[HSE06@PBE] α-quartz SiO2 (P3121), (0001) surface, 7.4 Å film: VBM depth below vacuum = 9.8 eV [measured: SiO2 (amorphous): ionisation energy 9.4 eV]
[LDA] Ta2NbW5C2N6 (I4mm): electronic DOS in a window of about ±0.4 eV centered on the Fermi energy = 0.405 states/eV per atom, alloy formation enthalpy from the P4mm parent compounds TaNb₃CN₃ and TaW₃CN₃ = -1.691 meV per atom
[PBE] ScAlSb₂ (R3m): lattice parameter a = 4.465 Å, unit cell dimension c = 23.05 Å
[PBE] Co (111) (Fm3̄m), d_slab = 6.1 Å: E_surf = 2.2 J/m^2 [measured: Co (Fm-3m): mean surface energy 2.282 J/m² (high temperature, near melting point)]
[PBE0@PBE] Al₅SbPAs₃ (Cm): computed electronic band gap = 2.2 eV
[PBEsol] GaAl₂BAs₄ (Cm), neutral Al monovacancy (site 2 of 2), supercell size: 32 atoms, reference: pure elements (remark: doubtful): energy of formation = 2.5 eV
[rSCAN] RbC2N3 (Pbcm), (010) surface, 9.8 Å film: VBM depth below vacuum = 6.5 eV
[r2SCAN] TiNiSi₂ (Pmmm), vanadium dopant on a Ti site, 1/8 substitution: electronic DOS in a window of about ±0.4 eV centered on the Fermi energy = 0.487 states/eV per atom
[LDA] hexagonal close-packed La (101̄0), d_slab = 9.5 Å: electronic DOS in a window of about ±0.2 eV centered on the Fermi energy = 1.881 states/eV per atom
[r2SCAN] AlBP₂ (100) (C2/m), d_slab = 5.9 Å: E_surf = 0.7 J/m^2
[HSE06@PBE] PbSnSeTe (R3m), (11-20) surface, 6.6 Å film: VBM depth below vacuum = 4.6 eV
[PBE] C54 TiGe₂ (100) (Fddd), d_slab = 5.0 Å: work function Φ = 3.9 eV